| formula | space group | case | method | remark | result |
|---|---|---|---|---|---|
| SiHCl3 on a Si(100)-(2×1) slab whose dimers each hold one OH and one H, with all OH on the same side of the row | - | coverage 0.85 per nm², reacted: split into SiOH2Cl2 (with OH from the surface, unbound) and Cl (on Si), 1 Si-Cl bond opened | r²SCAN+rVV10 | not checked against measurements; other products may be lower | reactive adsorption energy relative to the gas-phase molecule (negative = exothermic) -0.86 eV |
| In/Y co-substituted wurtzite AlN with cation-site fractions of 4.17% In and 4.17% Y | - | cell and ions relaxed to zero stress, single Al44In2Y2N48 SQS cell | r²SCAN | - | low-frequency dielectric constant for E ⊥ c, clamped cell 8.29; static dielectric constant parallel to c at constant strain, ε_∥^S 9.84 |
| the reaction Al(C2H5)Cl2* → Al(C2H5)Cl* + Cl* on Al/Ni-terminated NiAl(110) | - | - | rev-vdW-DF2 | this method puts whole depositions too far uphill | reaction energy for separately adsorbed reactants and products 0.30 eV |
| compacted SiO2 glass | - | one Ne atom, one amorphous cell, at the diffusion path's bottleneck, nearest atom 1.93 Å from its center in the gas-free matrix, minimum penetrant–matrix distance Ne–O 2.20 Å | r²SCAN+rVV10 | the glass is a bond-switching model | distance covered in the barrier-crossing hop 5.6 Å; maximum net displacement of a glass atom in the jump over the barrier 0.3 Å; energy barrier for that single jump from its higher-energy side at coarser settings 0.55 eV; ΔE‡ for that one hop from the deeper to the shallower site (coarser settings) 1.01 eV |
| a-InGaZnO4 (low density, 5.24 g/cc) | - | defect-free | r²SCAN with semicore states | such values missed their lab check; a learned potential made the glass | mean absolute ¹⁷O quadrupolar coupling constant C_Q averaged over 8 quenched samples 4.07 MHz; mean absolute C_Q(¹⁷O), min. of 8 quenched samples 3.86 MHz; highest per-sample mean magnitude of the ¹⁷O nuclear quadrupole coupling constant C_Q across 8 quenched samples 4.26 MHz; scatter (1σ) of the mean size of the quadrupole coupling C_Q of ¹⁷O (over 8 quenched samples) 0.13 MHz; mean size of the quadrupole coupling C_Q of ⁶⁷Zn (mean over 8 quenched samples) 26.5 MHz; mean size of the quadrupole coupling C_Q of ⁶⁷Zn (lowest of 8 quenched samples) 23.8 MHz |
| Mo | Im-3m, No. 229 | F in an interstitial position | r²SCAN | not checked against measurements | relative formation energy of F (most stable site = 0) 0.33 eV |
| CHNH2(a) → CNH2(a) + H(a) step on the C49-TiSi2(021) slab terminated by Si (bulk cell with a < c < b) | - | - | rev-vdW-DF2 | this method missed its lab check | activation energy (E_a) relative to the adsorbed reactant state 0.85 eV |
| gaseous GeMe(SiH3) | - | name: methyl(silyl)germanium | ωB97M-V//ωB97X-D3(BJ) | - | ground-state 2S + 1 value 1 |
| amorphous InGaZnO_x (In/Ga/Zn molar ratio 2/1/3) | - | In atom (neighbours O at 2.07, 2.18, 2.19, 2.19, 2.32 and 2.52 Å; nearest metal Zn at 2.98 Å; 4.1 Å from the defect) at an O vacancy (charge +1; the missing O was bonded to 1 Ga and 2 Zn; nearest metals Ga at 1.7 Å, Zn at 2.0 Å, Zn at 2.1 Å, Zn at 3.0 Å and Ga at 3.5 Å) | r²SCAN | not checked against measurements; a learned potential made the glass; this method's Ga and In couplings were 30 to 70% too small in two measured radicals; the isotropic part lacks core polarization; this form is never the stable one in HSE06 | Fermi contact term for ¹¹⁵In 67.2 MHz; ¹¹⁵In A-tensor principal value (smallest by absolute value) 66.2 MHz; intermediate-magnitude principal value of the ¹¹⁵In hyperfine tensor 66.4 MHz; ¹¹⁵In A-tensor principal value (largest by absolute value) 69.1 MHz |
| freestanding (101)-oriented tetragonal Hf0.5Zr0.5O2 (P42/nmc) thin film with a thickness of 8 cation layers | - | indexed on a 3.6 × 3.6 × 5.2 Å cell, Hf and Zr in alternate planes, in-plane lattice relaxed, with areas as cut, bare | r²SCAN+rVV10 | not checked against measurements; the k-mesh can miss a band edge | IP (surface with the higher vacuum level) 7.36 eV; IE (lower-E_vac face) 7.11 eV; electron affinity of the surface with the higher vacuum level 3.05 eV; electron affinity E_ea of the termination with the lower vacuum energy 2.80 eV; theoretical energy band gap (counting any surface states) 4.31 eV |
| gas-phase dissociative ionization e⁻ + GaH2(NMe2) → GaH2 + NMe2⁺ + 2 e⁻ | - | - | B2GP-PLYP-D3(BJ)//ωB97X-D3(BJ) | not checked against measurements; a ground state's spin is unsure; the ion is taken intact, though it has a lower isomer | thermochemical onset at 0 K 12.33 eV |
| B substituting for Si at the coincidence interface of tetragonal WSi2(110) with Si-terminated 3C-SiC(111) | - | solute at the most compressed of the Si sites, 0.71 nm² of interface per solute, matching 4:9 surface unit cells, rotated 0.2°, SiC at -1.7% and -2.5% strain | r²SCAN | not checked against measurements; an idealized interface, with no sites tried inside the SiC | energy of the segregated solute minus that of the solute on a substitutional site in bulk WSi2 0.20 eV |
| W | Im-3m, No. 229 | hop of a single Pd impurity into an adjacent W vacancy, 2.74 Å hop along (0.5, 0.5, 0.5) in fractional coordinates | LAK + a wind-force scattering model | the same calculation in r2SCAN missed its lab check; its sign is often wrong in transition metals | electron-wind coefficient K = Z*_wind ρ for current along the jump (negative for a push along the electron flow) -349 μΩ cm |
| Al2O3 on InAs(001) with In termination | - | In atom (bonded to 1 H at 1.70 Å, 1 O at 2.13 Å and 2 As at 2.60 to 2.61 Å; 0.8 Å into the InAs from the interface) in a stack | PBEsol ΔSCF on HSE06 geometries | atoms' shifts narrowly missed their lab check; one small model of the interface | In 3d binding energy shift relative to the average inside the InAs layer -0.32 eV; In 3d BE shift due to initial-state effects, relative to the average BE inside the InAs -0.62 eV; final-state contribution to the In 3d core-level shift relative to the mean line inside the InAs 0.30 eV |
| wurtzite AlN | P63mc | B on Al's site next to O on N's site, charge +1, Cs symmetry, atom: the defect's B, with 3 N as neighbours | r²SCAN | - | on-site force constant along the stiffest axis (all other atoms fixed) 26.7 eV/Å²; self-force constant along the middle principal axis with the rest of the lattice frozen 26.5 eV/Å²; on-site force constant along the softest direction (all other atoms fixed) 17.1 eV/Å² |
| alpha-Al2O3 | R-3c, No. 167 | Cu in an interstitial position, charge 0, spin 1/2, about C1 symmetry, nucleus: Al with 5 O at 1.79 to 2.21 Å and 1 Cu at 2.12 Å, with the most spin | DD-PBE0 on HSE06 geometries | this charge is never the stable one; the isotropic part lacks core polarization | ²⁷Al Fermi contact coupling A_iso 1244 MHz; ²⁷Al dipolar hyperfine coupling b (A_∥ = a_iso + 2b) 32.4 MHz |
| amorphous oxide of In and Zn in the atomic ratio 1:3 | - | O atom (bonded to 1 In and 3 Zn; 3.74 Å from the defect) at interstitial H (charge -1; as H on metal; nearest metals Zn at 1.6 Å, Zn at 1.7 Å, Zn at 2.6 Å, Zn at 2.6 Å and Zn at 2.8 Å) | LAK on r²SCAN geometries | such values missed their lab check; a learned potential made the glass; usually not the lowest form at this charge; includes a lasting rearrangement of the glass | ¹⁷O quadrupole coupling constant (C_Q) -3.85 MHz |
| LiF(100) | - | reaction Li* + F* + H(Me2amd)(g) → Li(Me2amd)* + HF(g) (Me2amd = N,N'-dimethylacetamidinate) at a top Li atom (originally bonded to 5 F), 1.18 nm² cell | r²SCAN+rVV10 | not checked against measurements | ΔE_rxn for the ligand-uptake step 2.19 eV |
| amorphous oxide of In and Zn in the atomic ratio 1:5 | - | Zn atom (bonded to 4 O; 2.93 Å from the defect) at an O vacancy (charge +2; the missing O was bonded to 3 In; nearest metals In at 2.1 Å, In at 2.3 Å, In at 2.9 Å, Zn at 2.9 Å and Zn at 3.1 Å) | LAK on r²SCAN geometries | such values missed their lab check; a learned potential made the glass; includes a lasting rearrangement of the glass | C_Q (e²qQ/h) of ⁶⁷Zn -21.6 MHz |
| bare monoclinic HfO2(001) | - | C atom (in C2H6Al; bonded to 3 H and Al, and to Hf of the surface) of reacted AlMe3 (split into C2H6Al (on Hf and O) and CH3 (on Hf)), coverage 0.95 per nm² | HSE06 ΔSCF on r²SCAN+rVV10 geometries | not checked against measurements; the surface is metastable, as it has a lower form; other products may be lower | C 1s core-electron binding energy shift (ΔCEBE) relative to C attached to 3 H and Al in an isolated Al(CH3)3 molecule -0.36 eV |
| CuInP2S6 monolayer (CuInP2S6-type) | - | ε_biaxial = +2%, nonpolar geometry using the polar state's lattice vectors | LDA | not checked against measurements | relative energy (polar phase taken as zero) 266.58 meV per 10-atom cell |
| B32 AlLi | - | single-crystalline, specularity parameter p = 0, average over crystal orientations | r²SCAN + a Boltzmann size-effect model | not checked against measurements; its bulk resistivity comes from a calculation that missed its lab check | resistivity of a 5 nm wide square wire at 295 K 126 μΩ cm; resistivity of a 10 nm wide square wire at 295 K 83.1 μΩ cm; resistivity of a 20 nm wide square wire at 295 K 60.8 μΩ cm; resistivity of a 50 nm wide square wire at 295 K 47.1 μΩ cm |
| N-vacancy defect near the interface between Al2SiO5 and GaN(0001) | - | 1.5 Å into the GaN from interface 1, the Ga face, (0001), of GaN against Al2SiO5, total charge +2, reaction: H in the N vacancy → the vacancy + H on a nearby anion | r²SCAN + transition-state theory with a kT/h prefactor | one path at one site in one model; not checked against measurements | log10 of the ZPE-corrected forward rate constant in s⁻¹ at 125 °C -12.9; log10 of the ZPE-corrected forward rate constant in s⁻¹ at 400 °C -2.1; log10 of the reverse-reaction rate per second with zero-point vibrational energy correction, 125 °C -0.8; log10 of the reverse-reaction rate per second with zero-point vibrational energy correction, 400 °C 5.0 |
| 2H-WSe2 | P63/mmc | N on Se's site next to Nb on W's site, 2H polytype, at the measured lattice, charge 0, Cs symmetry, local vibrational mode: the 3rd highest of 3 | HSE | - | wave number within the harmonic approximation 553 cm⁻¹ |
| HCP Ru (0001)/rock-salt TiC (001) (4 atomic planes)/HCP Ru (0001) stack | - | bottom-to-top order, 15:10:15 commensurate interface supercell (surface cells per layer), max. strain 1.8%, layer-to-layer twist of close-packed rows 4°, then 4° | r²SCAN | an idealized interface | σ_Bader(Ru, bottom) 0.3 e/nm²; σ_Bader(TiC) -0.7 e/nm²; net charge per unit area of the top Ru from Bader analysis 0.3 e/nm² |
| self-trapped holes (peroxide, charge state +2) in amorphous In-Ga-O (In:Ga = 1:1) | - | in a few-Å radius around an O site at the VB edge, original nearest neighbors Ga 1.85 Å, In 2.02 Å, In 2.22 Å | HSE | a learned potential made the glass; not checked against measurements, and a related check on crystals missed; a single hole may be bound too weakly; one site in one model | defect correlation energy U_eff -1.25 eV |
| aqueous cleavage of the Si-O bond of Si(CH3)-O at a corner of the cage Si4O6, whose other corners bear H (a cluster model of a low-k organosilicate) by H3PO4 | - | 3 added explicit waters, c(etchant) = 1 mol/L, along the associative path | ωB97M-V/C-PCM//B3LYP-D4 | this method missed its lab check; in ωB97M-V/SMD it lies below a neighboring minimum, so is no barrier from that side | G_rel of the Si–O bond-forming, H-transfer transition state TS1 (25 °C, zero at separated reactants) 60.6 kJ mol⁻¹ |
| a-In2O3 | - | O atom (bonded to 4 In; 3.57 Å from the defect) at an O vacancy (charge +2; the missing O was bonded to 4 In; nearest metals In at 2.1 Å, In at 2.2 Å, In at 2.9 Å, In at 3.0 Å and In at 3.9 Å) | r²SCAN | such values missed their lab check; a learned potential made the glass | ¹⁷O quadrupole coupling constant (C_Q) 2.99 MHz; EFG asymmetry parameter η 0.70 |
| gas-phase dissociative electron attachment e⁻ + ZnMe(SH) → ZnMe⁻ + SH | - | - | B2GP-PLYP-D3(BJ)//ωB97X-D3(BJ) | not checked against measurements | thermochemical onset at 0 K 2.88 eV |
| bare Ru(0001) vs. a-SiO2 (4.1 OH/nm²) | - | initial uptake of tricarbonyl(trimethylenemethane)ruthenium after the inhibitor benzenethiol (100 Pa; a full layer wherever it stays), precursor pressure of 10 Pa | transition-state theory on rev-vdW-DF2//r²SCAN+rVV10 (no better than guessing on published processes) | this method missed its lab check on sticking probabilities; first steps on ideal surfaces, not a film's selectivity; one patch of a glass that a learned potential made; the limits are for a further step that takes 1 s or no time; the reference surface relaxed to a lower form; the slab has a lower form; this approach missed its lab check on selectivity; uptake on Ru(0001) is rough | log10 uptake-rate ratio, Ru(0001) over SiO2, at 250 °C (lower bound) -4.5; log10 uptake-rate ratio, Ru(0001) over SiO2, at 350 °C (lower bound) -3.6; upper bound for the uptake rate on Ru(0001) relative to that on SiO2, as log10, at 250 °C -2.1; upper bound for the uptake rate on Ru(0001) relative to that on SiO2, as log10, at 350 °C 0.4 |
| AlMe3 adsorbed on hydroxylated wurtzite ZnO(10-10), with 3.0 terminal OH, 3.0 bridging OH and 3.0 H2O per nm² | - | undissociated, 0.75 molecules/nm² | HSE06-D3//r²SCAN+rVV10 | not checked against measurements; a bond of the surface opens | adsorption energy referenced to half a gas-phase Al2Me6 dimer -1.09 eV |
| substitutional Ge on an In site near the amorphous HfO2/amorphous In2O3 interface | - | distance from interface 1 into the amorphous In2O3: 3.1 Å | HSE | one site in one model; shallow levels aren't counted; includes a wider rearrangement of the stack | stable charge state at the VBM of amorphous In2O3 3 e; defect charge state with the Fermi level at the conduction band edge of amorphous In2O3 1 e |